DFT results

Within N12-SX, Mg2MnWO6 (P21/c, No. 14) (spins ferromagnetic) is found to have a theoretical band gap of 1.56 eV.